First-principles data

cubic Ag₃SiO₄ (P4̄3n) by r2SCAN (remark: the magnetic order is undecided) -> net magnetization 0.1 μ_B/atom
tetragonal Pt₃LaP (P4/nmm) by r2SCAN -> net magnetization 0.0 μ_B/atom
orthorhombic barium monosilicide (BaSi) (Pnma) by r2SCAN -> net magnetization 0.0 μ_B/atom
monoclinic Sc₁₅GdO₂₄ (C2) by r2SCAN (remark: the magnetic order is undecided) -> net magnetization 0.2 μ_B/atom
triclinic ZnLa₇Ca₁₆Sb₈O₄₈ (P1) by r2SCAN (remark: the magnetic order is undecided) -> net magnetization 0.0 μ_B/atom
tetragonal CuBi₂B₂O₇ (P4̄2₁m) by HSE06+D3 (remark: the magnetic order is undecided) -> net magnetization 0.1 μ_B/atom
rhombohedral GaAsO₃ (R3̄) by r2SCAN+rVV10 -> net magnetization 0.0 μ_B/atom
MnInO(BO3) (Pnma) by r2SCAN+U -> net magnetization 0.0 μ_B/atom
BiOCl (R-3m) by r2SCAN+rVV10 -> net magnetization 0.0 μ_B/atom
K2Na4Sr12O15 (P-3m1) by vdW-DF-cx -> net magnetization 0.0 μ_B/atom
monoclinic InYTlKSe₄ (P2/m) by r2SCAN -> net magnetization 0.0 μ_B/atom
SnGeSe2 (R3m) by optB86b-vdW -> net magnetization 0.0 μ_B/atom
trigonal TlRb₂As₂Cl₉ (P3̄m1) by r2SCAN+rVV10 -> net magnetization 0.0 μ_B/atom
orthorhombic dysprosium oxide (Dy₂O₃) (Pnma) by r2SCAN (remark: 4f moments left out) -> net magnetization 0.0 μ_B/atom
rhombohedral SmTlSe₂ (R3̄m) by r2SCAN (remark: 4f moments left out) -> net magnetization 0.0 μ_B/atom
triclinic AlSeF₇ (P1̄) by r2SCAN+rVV10 -> net magnetization 0.0 μ_B/atom